3C-SiC (F-43m), C-site Cr (CrC), charge +1, 3 unpaired electrons, Cr relaxed off the site, like an interstitial beside a vacancy
functional: PBEsol
on-site force constant of Cr (softest direction): 12.4 eV/Å²
on-site force constant of Cr (intermediate direction): 27.3 eV/Å²
on-site force constant of Cr (stiffest direction): 27.3 eV/Å²

zinc-blende BP (F-43m), B-site Cr (CrB), neutral, 3 unpaired electrons
functional: HSE06
remark: rough, as its electronic state depends on the k-points; rough, as an atom is too loosely held to be harmonic
on-site force constant of Cr (softest direction): 15.6 eV/Å²
on-site force constant of Cr (intermediate direction): 15.6 eV/Å²
on-site force constant of Cr (stiffest direction): 23.6 eV/Å²

cubic BN, B-site Cr (CrB), charge +1, 2 unpaired electrons
functional: PBEsol
remark: from a small supercell, whose images affect the defect strongly
on-site force constant of Cr (in any direction): 36.1 eV/Å²

α-Al2O3, Al-site Cr (CrAl), neutral, 3 unpaired electrons
functional: HSE06
on-site force constant of Cr (softest direction): 28.3 eV/Å²
on-site force constant of Cr (intermediate direction): 30.5 eV/Å²
on-site force constant of Cr (stiffest direction): 30.5 eV/Å²